First-principles data

CuFeBa2O4 (No. 12), at 4.5 gigapascals by HISS -> theoretical Eg^dir 3.616 eV, maximum local spin moment 2.633 μB
IrMo2O6 (No. 164), at 10 gigapascals by LDA (remark: not the ground state) -> magnetic moment per atom 0.39 μ_B/atom
InTiSc2O6 (No. 146), at 4 gigapascals by GGA-PBEsol -> density of states N(E) averaged over approximately EF ± 0.2 eV 0.411 states/eV per atom, spin polarisation of the electronic states near the Fermi level 74.56 %, maximum local spin moment 0.646 μB
ordered Cd0.4Hg0.6S0.4Te0.6 (No. 44) by HSE (remark: doubtful: it includes the strain energy of another functional's geometry) -> heat of formation -0.16 eV per atom
ordered Ba1.5Sr1.5PbSi0.5Ge1.5 (No. 5) by r²SCAN -> ΘD (elastic) 204.0 K
C2H8Cl2N4Se2Zn (P-1) by rVV10 -> compression modulus 12 GPa
PtAgB (No. 164), -3% uniaxial deformation along [11-20] by LDA (remark: doubtful: the cells may differ in a second way, such as a distortion that only some of them made, so their differences needn't come from the stated change) -> density of states N(E) averaged over approximately EF ± 0.4 eV 0.368 states/eV per atom
AuPbBi (P3m1), +2% biaxial strain in the (0001) plane by GGA-PBEsol -> mean atomic volume 28.5 A^3/atom